At the LDA level, Si2H2Cl4 in P21/c shows an electron effective mass of 1.63 m0. According to r2SCAN, MoPb$_3$O$_6$ in C2/m has a hole effective mass m$_h$* harmonically averaged over directions of 0.576 m0. According to PBEsol, Al$_4$GaPAs$_4$ in R3m (+3.38% shear strain between [1-100] and [11-20]) has an electron effective mass of 0.34 m0. According to PET-OMat-S (machine-learned potential), LiKRbAs in P2$_1$/m has an arithmetic mean of the Voigt and Reuss shear moduli of 7.53 GPa, an E$_{Hill}$ of 19.28 GPa, a Poisson's ratio from the Hill-averaged bulk and shear moduli of 0.280, a longitudinal sound velocity v$_l$ (polycrystalline) of 3.080 km s⁻¹, a transverse elastic wave velocity in the polycrystal of 1.702 km s⁻¹ and a Debye characteristic temperature from elastic data of 176.1 K. At the PBEsol level, MnO$_2$ in Pnnm (+0.5% biaxial strain in the (001) plane) shows an a-axis lattice constant of 4.359 Å, a b-axis length of 4.433 Å, a lattice constant c of 2.822 Å, a density ρ of 5.295 g cm⁻³, a mean NN distance of 1.868 Å and a shortest bond length from Mn to its first coordination sphere of 1.868 Å. Experiment gives unstrained MnO2 (pyrolusite, P42/mnm) a density of 5 g/cm³ (specific gravity). According to HSE06, Pb$_3$MgS$_3$Se in R3m (+4.5% biaxial strain in the (0001) plane, other dimensions held) has a calculated minimum direct band gap of 1.248 eV and a median photon energy of the optical transitions of 3.723 eV. According to HSE06, Al$_2$Cu$_2$IrRu in Fmm2 has a mean atomic volume of 14 A^3/atom. According to r2SCAN, Cu$_2$AlIr$_3$ in P4mm has a ΔH$_f$ of -0.2 eV per atom. At the G0W0+BSE level, CsMg3ZnPAs2 in Pmm2 (-1% biaxial strain in the (010) plane) shows a median photon energy of the optical transitions of 4.377 eV. At the WC level, TaAg$_2$LiSe$_4$ in C2 shows a calculated energy gap of 0.0 eV. At the PBEsol+DMFT level, Pb$_4$PdPtCa$_2$ in Amm2 shows a largest persistent d-electron local moment in the paramagnet of 0.013 Bohr magnetons, a maximum instantaneous local moment of a d shell of 0.641 Bohr magnetons and a quasiparticle mass enhancement of 1.002. At the r2SCAN level, ZrMo2Se4Te2 in Cm shows an average DOS within approximately ±0.2 eV of the Fermi level of 0.470 states/eV per atom.